{"formula": "gaseous Mo(C6H6)2", "case": "name: bis(benzene)molybdenum", "xc": "binary-encounter-Bethe (BEB) theory on G0W0 levels//ωB97X-D3(BJ)", "remark": "not checked against measurements", "Maxwellian electron-impact ionization rate coefficient at T_e = 2 eV [m³/s]": 6e-15, "Maxwellian electron-impact ionization rate coefficient at T_e = 3 eV [m³/s]": 2.4e-14, "Maxwellian electron-impact ionization rate coefficient at T_e = 5 eV [m³/s]": 9.5e-14, "Maxwellian electron-impact ionization rate coefficient at T_e = 10 eV [m³/s]": 3.5e-13}
{"formula": "gaseous SiH2(NsBu2)", "case": "name: (di-sec-butylamido)dihydridosilicon", "xc": "binary-encounter-Bethe (BEB) theory on G0W0 levels//ωB97X-D3(BJ)", "remark": "not checked against measurements", "Maxwellian electron-impact ionization rate coefficient at T_e = 2 eV [m³/s]": 1e-15, "Maxwellian electron-impact ionization rate coefficient at T_e = 3 eV [m³/s]": 6.9e-15, "Maxwellian electron-impact ionization rate coefficient at T_e = 5 eV [m³/s]": 4.2e-14, "Maxwellian electron-impact ionization rate coefficient at T_e = 10 eV [m³/s]": 2.1e-13}
{"formula": "gaseous Mo(CO)6", "case": "name: hexacarbonylmolybdenum", "xc": "binary-encounter-Bethe (BEB) theory on G0W0 levels//ωB97X-D3(BJ)", "remark": "not checked against measurements", "Maxwellian electron-impact ionization rate coefficient at T_e = 2 eV [m³/s]": 8.7e-16, "Maxwellian electron-impact ionization rate coefficient at T_e = 3 eV [m³/s]": 5.3e-15, "Maxwellian electron-impact ionization rate coefficient at T_e = 5 eV [m³/s]": 2.9e-14, "Maxwellian electron-impact ionization rate coefficient at T_e = 10 eV [m³/s]": 1.5e-13}
{"formula": "gaseous SiF3(NEtMe)", "case": "name: (ethylmethylamino)trifluorosilane", "xc": "binary-encounter-Bethe (BEB) theory on G0W0 levels//ωB97X-D3(BJ)", "remark": "not checked against measurements", "Maxwellian electron-impact ionization rate coefficient at T_e = 2 eV [m³/s]": 1.8e-16, "Maxwellian electron-impact ionization rate coefficient at T_e = 3 eV [m³/s]": 1.7e-15, "Maxwellian electron-impact ionization rate coefficient at T_e = 5 eV [m³/s]": 1.4e-14, "Maxwellian electron-impact ionization rate coefficient at T_e = 10 eV [m³/s]": 8.7e-14}
{"formula": "gaseous VMe2", "case": "name: dimethylvanadium", "xc": "binary-encounter-Bethe (BEB) theory on G0W0 levels//ωB97X-D3(BJ)", "remark": "not checked against measurements", "Maxwellian electron-impact ionization rate coefficient at T_e = 2 eV [m³/s]": 6.3e-16, "Maxwellian electron-impact ionization rate coefficient at T_e = 3 eV [m³/s]": 4e-15, "Maxwellian electron-impact ionization rate coefficient at T_e = 5 eV [m³/s]": 2.1e-14, "Maxwellian electron-impact ionization rate coefficient at T_e = 10 eV [m³/s]": 9.4e-14}
{"formula": "gaseous AsHPh", "case": "name: hydrido(phenyl)arsenic", "xc": "binary-encounter-Bethe (BEB) theory on G0W0 levels//ωB97X-D3(BJ)", "remark": "not checked against measurements", "Maxwellian electron-impact ionization rate coefficient at T_e = 2 eV [m³/s]": 8.7e-16, "Maxwellian electron-impact ionization rate coefficient at T_e = 3 eV [m³/s]": 5.7e-15, "Maxwellian electron-impact ionization rate coefficient at T_e = 5 eV [m³/s]": 3.2e-14, "Maxwellian electron-impact ionization rate coefficient at T_e = 10 eV [m³/s]": 1.5e-13}
{"formula": "gaseous RhCl2", "case": "name: rhodium dichloride", "xc": "binary-encounter-Bethe (BEB) theory on Hartree-Fock orbitals with an ωB97M-V threshold", "remark": "not checked against measurements", "Maxwellian electron-impact ionization rate coefficient at T_e = 2 eV [m³/s]": 1.8e-16}
{"formula": "gaseous In(NH2)(NHtBu)2", "case": "name: amidobis(tert-butylamido)indium", "xc": "binary-encounter-Bethe (BEB) theory on Hartree-Fock orbitals with an ωB97M-V threshold", "remark": "not checked against measurements", "Maxwellian electron-impact ionization rate coefficient at T_e = 2 eV [m³/s]": 7.9e-16, "Maxwellian electron-impact ionization rate coefficient at T_e = 3 eV [m³/s]": 5.9e-15, "Maxwellian electron-impact ionization rate coefficient at T_e = 5 eV [m³/s]": 3.8e-14, "Maxwellian electron-impact ionization rate coefficient at T_e = 10 eV [m³/s]": 2.1e-13}
{"formula": "gaseous TeH(SMe)", "case": "name: hydrido(methanethiolato)tellurium", "xc": "binary-encounter-Bethe (BEB) theory on G0W0 levels//ωB97X-D3(BJ)", "remark": "not checked against measurements", "Maxwellian electron-impact ionization rate coefficient at T_e = 2 eV [m³/s]": 8.6e-16, "Maxwellian electron-impact ionization rate coefficient at T_e = 3 eV [m³/s]": 5.4e-15, "Maxwellian electron-impact ionization rate coefficient at T_e = 5 eV [m³/s]": 2.8e-14, "Maxwellian electron-impact ionization rate coefficient at T_e = 10 eV [m³/s]": 1.2e-13}
{"formula": "gaseous SiH(NSi2H6)", "case": "name: (disilylamido)hydridosilicon", "xc": "binary-encounter-Bethe (BEB) theory on G0W0 levels//ωB97X-D3(BJ)", "remark": "not checked against measurements", "Maxwellian electron-impact ionization rate coefficient at T_e = 2 eV [m³/s]": 5.3e-16, "Maxwellian electron-impact ionization rate coefficient at T_e = 3 eV [m³/s]": 4e-15, "Maxwellian electron-impact ionization rate coefficient at T_e = 5 eV [m³/s]": 2.4e-14, "Maxwellian electron-impact ionization rate coefficient at T_e = 10 eV [m³/s]": 1.2e-13}
{"formula": "gaseous SiH2BrI", "case": "name: bromoiodosilane", "xc": "binary-encounter-Bethe (BEB) theory on G0W0 levels//ωB97X-D3(BJ)", "remark": "not checked against measurements", "Maxwellian electron-impact ionization rate coefficient at T_e = 2 eV [m³/s]": 4.9e-16, "Maxwellian electron-impact ionization rate coefficient at T_e = 3 eV [m³/s]": 4e-15, "Maxwellian electron-impact ionization rate coefficient at T_e = 5 eV [m³/s]": 2.4e-14, "Maxwellian electron-impact ionization rate coefficient at T_e = 10 eV [m³/s]": 1.1e-13}
{"formula": "gaseous GaH2(NH3)", "case": "name: amminedihydridogallium", "xc": "binary-encounter-Bethe (BEB) theory on G0W0 levels//ωB97X-D3(BJ)", "remark": "not checked against measurements", "Maxwellian electron-impact ionization rate coefficient at T_e = 2 eV [m³/s]": 9.9e-16, "Maxwellian electron-impact ionization rate coefficient at T_e = 3 eV [m³/s]": 4.5e-15, "Maxwellian electron-impact ionization rate coefficient at T_e = 5 eV [m³/s]": 1.9e-14, "Maxwellian electron-impact ionization rate coefficient at T_e = 10 eV [m³/s]": 7.1e-14}
{"formula": "gaseous TeH(vinyl)", "case": "name: hydrido(vinyl)tellurium", "xc": "binary-encounter-Bethe (BEB) theory on G0W0 levels//ωB97X-D3(BJ)", "remark": "not checked against measurements", "Maxwellian electron-impact ionization rate coefficient at T_e = 2 eV [m³/s]": 7.7e-16, "Maxwellian electron-impact ionization rate coefficient at T_e = 3 eV [m³/s]": 4.6e-15, "Maxwellian electron-impact ionization rate coefficient at T_e = 5 eV [m³/s]": 2.3e-14, "Maxwellian electron-impact ionization rate coefficient at T_e = 10 eV [m³/s]": 9.8e-14}
{"formula": "gaseous IrMeF", "case": "name: fluoro(methyl)iridium", "xc": "binary-encounter-Bethe (BEB) theory on Hartree-Fock orbitals with an ωB97M-V threshold", "remark": "not checked against measurements; a ground state's spin is unsure", "Maxwellian electron-impact ionization rate coefficient at T_e = 2 eV [m³/s]": 2.2e-16, "Maxwellian electron-impact ionization rate coefficient at T_e = 3 eV [m³/s]": 1.8e-15}
{"formula": "gaseous NbF4(NHtBu)", "case": "name: (tert-butylamido)tetrafluoroniobium", "xc": "binary-encounter-Bethe (BEB) theory on Hartree-Fock orbitals with an ωB97M-V threshold", "remark": "not checked against measurements", "Maxwellian electron-impact ionization rate coefficient at T_e = 2 eV [m³/s]": 1.5e-16, "Maxwellian electron-impact ionization rate coefficient at T_e = 3 eV [m³/s]": 1.5e-15, "Maxwellian electron-impact ionization rate coefficient at T_e = 5 eV [m³/s]": 1.3e-14, "Maxwellian electron-impact ionization rate coefficient at T_e = 10 eV [m³/s]": 9.1e-14}
{"formula": "gaseous Hf(EtCp)(NMe2)3", "case": "name: tris(dimethylamido)(ethylcyclopentadienyl)hafnium", "xc": "binary-encounter-Bethe (BEB) theory on G0W0 levels//ωB97X-D3(BJ)", "remark": "not checked against measurements", "Maxwellian electron-impact ionization rate coefficient at T_e = 2 eV [m³/s]": 2.4e-15, "Maxwellian electron-impact ionization rate coefficient at T_e = 3 eV [m³/s]": 1.5e-14, "Maxwellian electron-impact ionization rate coefficient at T_e = 5 eV [m³/s]": 7.9e-14, "Maxwellian electron-impact ionization rate coefficient at T_e = 10 eV [m³/s]": 3.7e-13}
{"formula": "gaseous styrene", "xc": "binary-encounter-Bethe (BEB) theory on G0W0 levels//ωB97X-D3(BJ)", "remark": "not checked against measurements", "Maxwellian electron-impact ionization rate coefficient at T_e = 2 eV [m³/s]": 6.8e-16, "Maxwellian electron-impact ionization rate coefficient at T_e = 3 eV [m³/s]": 4.8e-15, "Maxwellian electron-impact ionization rate coefficient at T_e = 5 eV [m³/s]": 2.8e-14, "Maxwellian electron-impact ionization rate coefficient at T_e = 10 eV [m³/s]": 1.4e-13}
{"formula": "gaseous Se(NH2)(OtBu)", "case": "name: amido(tert-butoxo)selenium", "xc": "binary-encounter-Bethe (BEB) theory on Hartree-Fock orbitals with an ωB97M-V threshold", "remark": "not checked against measurements", "Maxwellian electron-impact ionization rate coefficient at T_e = 2 eV [m³/s]": 5.3e-16, "Maxwellian electron-impact ionization rate coefficient at T_e = 3 eV [m³/s]": 3.7e-15, "Maxwellian electron-impact ionization rate coefficient at T_e = 5 eV [m³/s]": 2.3e-14, "Maxwellian electron-impact ionization rate coefficient at T_e = 10 eV [m³/s]": 1.2e-13}
{"formula": "gaseous S(O)H2", "case": "name: dihydridooxosulfur", "xc": "binary-encounter-Bethe (BEB) theory on G0W0 levels//ωB97X-D3(BJ)", "remark": "not checked against measurements", "Maxwellian electron-impact ionization rate coefficient at T_e = 2 eV [m³/s]": 1.2e-16, "Maxwellian electron-impact ionization rate coefficient at T_e = 3 eV [m³/s]": 1e-15, "Maxwellian electron-impact ionization rate coefficient at T_e = 5 eV [m³/s]": 6.9e-15, "Maxwellian electron-impact ionization rate coefficient at T_e = 10 eV [m³/s]": 3.8e-14}
{"formula": "gaseous c-C5H10", "case": "name: cyclopentane", "xc": "binary-encounter-Bethe (BEB) theory on G0W0 levels//ωB97X-D3(BJ)", "remark": "not checked against measurements", "Maxwellian electron-impact ionization rate coefficient at T_e = 2 eV [m³/s]": 2.2e-16, "Maxwellian electron-impact ionization rate coefficient at T_e = 3 eV [m³/s]": 2.2e-15, "Maxwellian electron-impact ionization rate coefficient at T_e = 5 eV [m³/s]": 1.7e-14, "Maxwellian electron-impact ionization rate coefficient at T_e = 10 eV [m³/s]": 9.4e-14}
{"formula": "gaseous HfCp", "case": "name: (cyclopentadienyl)hafnium", "xc": "binary-encounter-Bethe (BEB) theory on G0W0 levels//ωB97X-D3(BJ)", "remark": "not checked against measurements", "Maxwellian electron-impact ionization rate coefficient at T_e = 2 eV [m³/s]": 3.9e-15, "Maxwellian electron-impact ionization rate coefficient at T_e = 3 eV [m³/s]": 1.6e-14, "Maxwellian electron-impact ionization rate coefficient at T_e = 5 eV [m³/s]": 5.6e-14, "Maxwellian electron-impact ionization rate coefficient at T_e = 10 eV [m³/s]": 1.9e-13}
{"formula": "gaseous CHF2CH2", "case": "name: 2,2-difluoroethyl radical", "xc": "binary-encounter-Bethe (BEB) theory on G0W0 levels//ωB97X-D3(BJ)", "remark": "not checked against measurements", "Maxwellian electron-impact ionization rate coefficient at T_e = 2 eV [m³/s]": 6.1e-17, "Maxwellian electron-impact ionization rate coefficient at T_e = 3 eV [m³/s]": 6.2e-16, "Maxwellian electron-impact ionization rate coefficient at T_e = 5 eV [m³/s]": 5.2e-15, "Maxwellian electron-impact ionization rate coefficient at T_e = 10 eV [m³/s]": 3.4e-14}
{"formula": "gaseous GeH(NH2)", "case": "name: amidohydridogermanium", "xc": "binary-encounter-Bethe (BEB) theory on G0W0 levels//ωB97X-D3(BJ)", "remark": "not checked against measurements", "Maxwellian electron-impact ionization rate coefficient at T_e = 2 eV [m³/s]": 4.1e-16, "Maxwellian electron-impact ionization rate coefficient at T_e = 3 eV [m³/s]": 2.7e-15, "Maxwellian electron-impact ionization rate coefficient at T_e = 5 eV [m³/s]": 1.4e-14, "Maxwellian electron-impact ionization rate coefficient at T_e = 10 eV [m³/s]": 6.2e-14}
{"formula": "gaseous InH3(CO)", "case": "name: carbonyltrihydridoindium", "xc": "binary-encounter-Bethe (BEB) theory on G0W0 levels//ωB97X-D3(BJ)", "remark": "not checked against measurements", "Maxwellian electron-impact ionization rate coefficient at T_e = 2 eV [m³/s]": 2.4e-16, "Maxwellian electron-impact ionization rate coefficient at T_e = 3 eV [m³/s]": 1.9e-15, "Maxwellian electron-impact ionization rate coefficient at T_e = 5 eV [m³/s]": 1.2e-14, "Maxwellian electron-impact ionization rate coefficient at T_e = 10 eV [m³/s]": 5.9e-14}
{"formula": "gaseous AlMeCl", "case": "name: chloro(methyl)aluminium", "xc": "binary-encounter-Bethe (BEB) theory on G0W0 levels//ωB97X-D3(BJ)", "remark": "not checked against measurements", "Maxwellian electron-impact ionization rate coefficient at T_e = 2 eV [m³/s]": 4.5e-16, "Maxwellian electron-impact ionization rate coefficient at T_e = 3 eV [m³/s]": 3e-15, "Maxwellian electron-impact ionization rate coefficient at T_e = 5 eV [m³/s]": 1.7e-14, "Maxwellian electron-impact ionization rate coefficient at T_e = 10 eV [m³/s]": 8.2e-14}
{"formula": "gaseous Si(SH)2", "case": "name: bis(sulfanyl)silicon", "xc": "binary-encounter-Bethe (BEB) theory on G0W0 levels//ωB97X-D3(BJ)", "remark": "not checked against measurements", "Maxwellian electron-impact ionization rate coefficient at T_e = 2 eV [m³/s]": 5.8e-16, "Maxwellian electron-impact ionization rate coefficient at T_e = 3 eV [m³/s]": 4.2e-15, "Maxwellian electron-impact ionization rate coefficient at T_e = 5 eV [m³/s]": 2.4e-14, "Maxwellian electron-impact ionization rate coefficient at T_e = 10 eV [m³/s]": 1.1e-13}
{"formula": "gaseous RhBr2", "case": "name: rhodium dibromide", "xc": "binary-encounter-Bethe (BEB) theory on G0W0 levels//ωB97X-D3(BJ)", "remark": "not checked against measurements", "Maxwellian electron-impact ionization rate coefficient at T_e = 2 eV [m³/s]": 4.9e-16, "Maxwellian electron-impact ionization rate coefficient at T_e = 3 eV [m³/s]": 4e-15, "Maxwellian electron-impact ionization rate coefficient at T_e = 5 eV [m³/s]": 2.4e-14, "Maxwellian electron-impact ionization rate coefficient at T_e = 10 eV [m³/s]": 1.1e-13}
{"formula": "gaseous ZnEt(NHMe)", "case": "name: ethyl(methylamido)zinc", "xc": "binary-encounter-Bethe (BEB) theory on G0W0 levels//ωB97X-D3(BJ)", "remark": "not checked against measurements", "Maxwellian electron-impact ionization rate coefficient at T_e = 2 eV [m³/s]": 5.2e-16, "Maxwellian electron-impact ionization rate coefficient at T_e = 3 eV [m³/s]": 3.6e-15, "Maxwellian electron-impact ionization rate coefficient at T_e = 5 eV [m³/s]": 2.1e-14, "Maxwellian electron-impact ionization rate coefficient at T_e = 10 eV [m³/s]": 1e-13}
{"formula": "gaseous MnMe", "case": "name: methylmanganese", "xc": "binary-encounter-Bethe (BEB) theory on G0W0 levels//ωB97X-D3(BJ)", "remark": "not checked against measurements; a ground state's spin is unsure", "Maxwellian electron-impact ionization rate coefficient at T_e = 2 eV [m³/s]": 8.2e-16, "Maxwellian electron-impact ionization rate coefficient at T_e = 3 eV [m³/s]": 4e-15, "Maxwellian electron-impact ionization rate coefficient at T_e = 5 eV [m³/s]": 1.7e-14, "Maxwellian electron-impact ionization rate coefficient at T_e = 10 eV [m³/s]": 6.7e-14}
{"formula": "gaseous GaMe2Et", "case": "name: ethyldimethylgallium", "xc": "binary-encounter-Bethe (BEB) theory on G0W0 levels//ωB97X-D3(BJ)", "remark": "not checked against measurements", "Maxwellian electron-impact ionization rate coefficient at T_e = 2 eV [m³/s]": 4e-16, "Maxwellian electron-impact ionization rate coefficient at T_e = 3 eV [m³/s]": 3.3e-15, "Maxwellian electron-impact ionization rate coefficient at T_e = 5 eV [m³/s]": 2.2e-14, "Maxwellian electron-impact ionization rate coefficient at T_e = 10 eV [m³/s]": 1.1e-13}
{"formula": "gaseous SiHMe2Cl", "case": "name: chlorodimethylsilane", "xc": "binary-encounter-Bethe (BEB) theory on G0W0 levels//ωB97X-D3(BJ)", "remark": "not checked against measurements", "Maxwellian electron-impact ionization rate coefficient at T_e = 2 eV [m³/s]": 2.1e-16, "Maxwellian electron-impact ionization rate coefficient at T_e = 3 eV [m³/s]": 2.2e-15, "Maxwellian electron-impact ionization rate coefficient at T_e = 5 eV [m³/s]": 1.6e-14, "Maxwellian electron-impact ionization rate coefficient at T_e = 10 eV [m³/s]": 9.2e-14}
{"formula": "gaseous Si(allyl)F3", "case": "name: (allyl)trifluorosilane", "xc": "binary-encounter-Bethe (BEB) theory on G0W0 levels//ωB97X-D3(BJ)", "remark": "not checked against measurements", "Maxwellian electron-impact ionization rate coefficient at T_e = 2 eV [m³/s]": 1.4e-16, "Maxwellian electron-impact ionization rate coefficient at T_e = 3 eV [m³/s]": 1.4e-15, "Maxwellian electron-impact ionization rate coefficient at T_e = 5 eV [m³/s]": 1.1e-14, "Maxwellian electron-impact ionization rate coefficient at T_e = 10 eV [m³/s]": 7e-14}